Computed values

r2SCAN+rVV10 run on Pnma Sb2Se3(100) on Pnma Sb2S3(100) finished: separation work = 0.43 J/m², minimum interfacial distance = 3.38 Å, interface dipole potential step ΔV = -0.08 eV
r2SCAN+rVV10 run on Cs (110) deposited on NbP (101) finished: minimum interfacial distance = 3.20 Å, work function of Cs minus that of NbP = -3.33 eV
r2SCAN with HSE06 band edges run on Lu3Si5 contact on Ga2AsP (001) (remark: this method failed a lab check: a barrier's change between two contacts on one III–V crystal; this method failed a lab check: a barrier's change between two nitrides or other such compounds on Si or Ge) finished: n-type barrier height = 1.07 eV, p-type barrier height = 0.74 eV
r2SCAN+rVV10 with HSE06 band edges run on In2Se3-oct/CdI2 heterobilayer finished: conduction band offset ΔEc (positive if lower in CdI2) = -1.816 eV
r2SCAN+rVV10 with HSE06 band edges run on W (110)/SrF2 (111) interface finished: n-type barrier height = 3.06 eV
r²SCAN run on crystalline PtW/amorphous ZrO2 stack, interfacial oxygen 7 nm⁻² (remark: a learned potential made the glass) finished: work function Φ of the detached electrode = 6.184 eV, work per unit area to separate the interface without relaxation = 2.615 J/m²
r2SCAN+rVV10 run on Cmc21 SrBi2Ta2O9(100) on P4/nmm SnO(001) finished: separation work = 0.52 J/m², minimum interfacial distance = 2.74 Å, interface dipole potential step ΔV = 1.10 eV
r2SCAN+rVV10 run on CuZn (110)/V-terminated V3Si (001) interface finished: ideal work of separation (W_sep) = 3.29 J/m², work of adhesion (limited to the metal's work of cohesion) = 3.23 J/m², Young contact angle θY = 0 deg, interfacial distance = 1.31 Å
r2SCAN+rVV10 run on Pm-3m PrHg(111) on P4/mmm CoPt(101) finished: separation work = 2.84 J/m², minimum interfacial distance = 2.70 Å, work function of PrHg minus that of CoPt = -1.33 eV
r2SCAN+rVV10 run on HoMg (111) deposited on Ge (111) (remark: this method failed a lab check: work of separation) finished: separation work = 2.63 J/m²
r²SCAN run on BaCo on amorphous HfO2 (remark: a learned potential made the glass) finished: work function Φ of the detached electrode = 2.271 eV, work per unit area to separate the interface without relaxation = 2.204 J/m²
HSE06 with r2SCAN's spin-orbit shift run on Mo0.75W0.25S2/WSSe heterobilayer finished: calculated Eg(WSSe) = 1.904 eV, calculated Eg(Mo0.75W0.25S2) = 2.064 eV
r2SCAN+rVV10 with HSE06 band edges run on R3m MoS2(0001) on Fd-3m MgAl2O4(111) finished: valence band offset ΔEv (positive if lower in MgAl2O4) = 0.51 eV, conduction band offset ΔEc (positive if lower in MgAl2O4) = -5.35 eV
r2SCAN+rVV10 with HSE06 band edges run on C2/c GdNbO4(110) on F-43m CdTe(110) (remark: 4f levels left out) finished: valence band offset ΔEv (positive if lower in CdTe) = -1.90 eV, conduction band offset ΔEc (positive if lower in CdTe) = 2.00 eV
a dielectric-dependent hybrid with spin–orbit coupling run on K0.5Ag0.5SbO3/SrSn0.75Ge0.25O3 on BaGeO3(001) finished: valence band offset ΔEv (positive if lower in SrSn0.75Ge0.25O3) = 0.881 eV, calculated Eg(K0.5Ag0.5SbO3) = 1.153 eV, calculated Eg(SrSn0.75Ge0.25O3) = 4.108 eV
r2SCAN+rVV10 run on CoF2 (101) deposited on rhombohedral MoS2 (0001) finished: separation work = 0.37 J/m², minimum interfacial distance = 2.89 Å, interface dipole potential step ΔV = 0.33 eV
r²SCAN run on zirconium replacing platinum at the PtSi(110)-on-Si0.5Ge0.5(111) interface, 1.25×10¹⁴ atoms/cm² (remark: another sort of site lies lower; an idealized interface; this method failed its lab check) finished: energy for Si-site substitution in the Si0.5Ge0.5 interior with respect to the main interfacial site = 2.95 eV, energy for Ge-site substitution in the Si0.5Ge0.5 interior with respect to the main interfacial site = 3.04 eV, energy of the impurity replacing Si in the third atomic layer of PtSi with respect to the main interface site = -0.72 eV, energy of the Pt-site substitutional defect in the fourth atomic layer on the PtSi side, relative to the primary interface site = 0.00 eV, energy for Pt-site substitution in the PtSi interior with respect to the main interfacial site = 0.79 eV
r²SCAN run on Ru2Si contact on SiGe (110) finished: specific interface energy γi = -0.01 J/m²
r2SCAN+rVV10 run on Rh (111)/CoSi (001) interface (remark: this method failed its lab check) finished: ideal work of separation (W_sep) = 4.38 J/m², work of adhesion (limited to the metal's work of cohesion) = 4.38 J/m², Young contact angle θY = 50 deg
r²SCAN run on Zn contact on CdTe (110) finished: specific interface energy γi = 0.41 J/m²
r2SCAN+rVV10 run on Pt (001)/CaO (001) interface (remark: this method failed a lab check: a work of adhesion's change between two substrates) finished: ideal work of separation (W_sep) = 1.24 J/m², work of adhesion (limited to the metal's work of cohesion) = 1.24 J/m², Young contact angle θY = 120 deg
r2SCAN+rVV10 run on graphite contact to 1L ZrSe2 finished: energy per unit area to separate the interface into unrelaxed slabs = 0.292 J/m², interlayer distance = 3.456 Å, WF of the contact = 4.422 eV, shift of the vacuum level caused by the 2D overlayer = 0.763 eV
r2SCAN+rVV10 with HSE06 band edges run on monolayer WS2 on TiTe2 (remark: this method failed a lab check: a barrier's change between two contacts, against spectra) finished: n-type barrier height = 1.158 eV, p-type barrier height = 0.909 eV
r²SCAN run on crystalline Ta3NbN4/amorphous Al2O3 stack, interfacial oxygen 7 nm⁻² (remark: a learned potential made the glass; this method failed its lab check) finished: gate electrode EWF = 5.892 eV
r2SCAN with HSE06's opening run on amorphous SiO2/largely crystalline HfO2 with an oxide layer of 75% Ga and 25% Sm (remark: a learned potential made the glass; 4f levels left out) finished: calculated energy gap of the slab = 4.843 eV
r2SCAN+rVV10 run on P63/mmc Mg(0001) on P-6m2 NbN(10-11) finished: separation work = 2.32 J/m², minimum interfacial distance = 2.42 Å, work function of Mg minus that of NbN = 0.20 eV
r2SCAN+rVV10 run on Fe (100) deposited on PrOI (001) (remark: this method failed a lab check: work of separation) finished: separation work = 0.34 J/m²
r²SCAN run on amorphous SiO2/largely crystalline HfO2 with a mixed oxide layer of 75% Ga and 25% Sn (remark: a learned potential made the glass) finished: ΔVth = 0.078 V, increase in stack thickness = 2.213 Å, ΔE per cation vs. crystalline oxide = 0.467 eV
r2SCAN+rVV10 with HSE06 band edges run on Hf3Ge2 (100) contact on Mg2PN3 (100) (remark: this method failed a lab check: a barrier's change between two metals on one substrate) finished: n-type barrier height = 2.95 eV, p-type barrier height = 2.20 eV
r2SCAN+rVV10 with HSE06 band edges run on Sr3As4 (010)/MoO3 (100) interface finished: valence band offset ΔEv (positive if lower in MoO3) = 2.70 eV, conduction band offset ΔEc (positive if lower in MoO3) = 0.62 eV
r2SCAN+rVV10 with HSE06 band edges run on HfGe2 (021) contact on SiS2 (110) (remark: this method failed a lab check: a barrier's change between two metals on one substrate) finished: n-type barrier height = 1.32 eV, p-type barrier height = 2.56 eV
r2SCAN+rVV10 run on Ru(0001) on V-ended VB2(0001) (aluminium diboride structure) finished: ideal work of separation (W_sep) = 6.06 J/m², work of adhesion (limited to the metal's work of cohesion) = 6.06 J/m², Young contact angle θY = 30 deg, interfacial distance = 2.14 Å